{"formula": "low quartz (SiO₂)", "case": "Ga-for-Si substitution (Ga_Si)", "xc": "r²SCAN with HSE06 band edges + a polaron self-interaction correction", "remark": "this method missed its lab check on levels", "zero phonon line (electron capture at charge 0) [eV]": 5.21, "relaxation energy (electron capture at charge 0) [eV]": 1.44, "mean phonon energy (electron capture at charge 0) [meV]": 82, "lower bound on the Huang Rhys factor (electron capture at charge 0)": 17.6, "classical barrier to nonradiative capture (electron capture at charge 0) [eV]": 2.47, "emission width at 300 K (electron capture at charge 0) [eV]": 0.84}
{"formula": "Cu + In system (two neutral atoms in free space)", "case": "lowest electronic state found, head-on collision, vs. center-of-mass energy", "xc": "scalar-relativistic PBE0", "remark": "not checked against measurements", "distance of closest approach (at 1 eV) [Å]": 1.893, "distance of closest approach (at 3 eV) [Å]": 1.786, "distance of closest approach (at 10 eV) [Å]": 1.590, "distance of closest approach (at 30 eV) [Å]": 1.362, "distance of closest approach (at 100 eV) [Å]": 1.102, "distance of closest approach (at 300 eV) [Å]": 0.861}
{"formula": "beta-Si3N4", "sg": "P63/m", "case": "P on Si's site next to P on Si's site, charge +1, spin 1/2, about C1 symmetry, nucleus: P with 4 N at 1.58 to 1.67 Å, part of the defect, 3.11 Å from the atom with the most spin", "xc": "r²SCAN on HSE06 geometries", "remark": "this charge is never the stable one; the isotropic part lacks core polarization", "isotropic ³¹P hyperfine coupling a [MHz]": 128, "axial ³¹P hyperfine coupling b (A∥ = a + 2b) [MHz]": 17.5}
{"formula": "GaN", "case": "Cr-for-Ga substitution (Cr_Ga), charge +1, spin 1, about C3v symmetry, nucleus: Ga with 4 N at 1.94 to 1.95 Å, 5.52 Å from the atom with the most spin, mean of 3 alike", "xc": "PBEsol on HSE06 geometries", "net spin on the atom (in its Voronoi cell) [electrons]": 0.000}
{"formula": "Cl + Co system (two neutral atoms in free space)", "case": "lowest electronic state found, head-on collision, vs. center-of-mass energy", "xc": "scalar-relativistic r²SCAN", "remark": "not checked against measurements; r2SCAN's free Co atom has a configuration that isn't the lowest in CCSD(T)", "distance of closest approach (at 1 eV) [Å]": 1.538, "distance of closest approach (at 3 eV) [Å]": 1.476, "distance of closest approach (at 10 eV) [Å]": 1.333, "distance of closest approach (at 30 eV) [Å]": 1.134, "distance of closest approach (at 100 eV) [Å]": 0.884}
{"formula": "H₂* → 2 H* on W(110)", "xc": "rev-vdW-DF2", "H-H distance in the transition state (breaking bond) [Å]": 1.05, "magnitude of the transition state's imaginary frequency (rigid slab) [cm-1]": 716, "net Bader charge on the adsorbate in the transition state [e]": -0.31, "zero-point correction to the forward barrier [eV]": -0.07}
{"formula": "reaction NH* → H* + N* on Si/Ti-terminated C54-TiSi2(131) (axes a < b < c)", "xc": "optB88-vdW//rev-vdW-DF2", "remark": "not checked against measurements", "reaction energy (each species adsorbed separately) [eV]": 0.21}
{"formula": "Al at the Σ13 (320)[001] symmetric tilt grain boundary in fcc Cu", "case": "substituting on the most compressed Cu site, one solute atom per 0.69 nm²", "xc": "r2SCAN", "remark": "this method missed its lab check", "segregation energy from a substitutional site in bulk Cu (negative if bound) [eV]": 0.11}
{"formula": "a-InGaZnO₄ model prepared by cooling at 270 K/ps", "case": "O atom (bonded to 1 In, 1 Ga and 2 Zn; 3.69 Å from the defect) at interstitial H (charge +1; as a hydroxyl; nearest metals Ga at 2.3 Å, Zn at 2.5 Å, Zn at 2.7 Å, In at 2.8 Å and In at 3.5 Å)", "xc": "HSE06 on r²SCAN geometries", "remark": "such values missed their lab check; a learned potential made the glass; includes a lasting rearrangement of the glass", "quadrupole coupling C_Q of ¹⁷O [MHz]": 3.05}
{"formula": "interstitial H in amorphous Ga-Zn oxide (Ga:Zn = 5:1)", "case": "174-atom sample no. 8", "xc": "HSE06 + transition-state theory with r²SCAN prefactors", "remark": "a learned potential made the glass; the activation energy is too high, to judge by measurements", "activation energy of the defect's diffusivity (charge +1, 100 to 400 °C) [eV]": 1.33, "log10 of the diffusivity's Arrhenius prefactor in cm²/s (charge +1, 100 to 400 °C)": -0.7}
{"formula": "bixbyite In₂O₃", "case": "S-for-O substitution (S_O), spin state with total moment 1 μB for defect charge +1 and 0 μB for defect charge 0", "xc": "HISS", "remark": "one charge is never the lowest (negative U); such values missed their lab check", "relaxation energy (charge +1, from the geometry of charge 0) [eV]": 1.00, "Huang Rhys factor (charge +1, from the geometry of charge 0)": 34, "effective phonon energy (charge +1, along the +1/0 configuration coordinate) [meV]": 25, "relaxation energy (charge 0, from the geometry of charge +1) [eV]": 1.57, "Huang Rhys factor (charge 0, from the geometry of charge +1)": 47, "effective phonon energy (charge 0, along the +1/0 configuration coordinate) [meV]": 31}
{"formula": "clean (0001) surface of cobalt", "case": "reaction [C2H5O]* + Hf(NMe2)4 → NMe2* + [C2H5O]Hf(NMe2)3 (Hf(NMe2)4 = tetrakis(dimethylamido)hafnium) at a full inhibitor layer of ethanol (bound by EtOH → C2H5O* + ½ H2; 5.4 per nm²), less one molecule per cell,, 1.47 nm² periodic slab model", "xc": "r²SCAN+rVV10", "remark": "an unconfirmed saddle; the reference layer relaxed to a lower form", "Bader charge of the reacting Co atom at the transition state [e]": 0.15, "Bader charge of the reacting O atom at the transition state [e]": -1.16, "Bader charge of the reacting Hf atom at the transition state [e]": 2.41, "Bader charge of the reacting N atom at the transition state [e]": -1.19}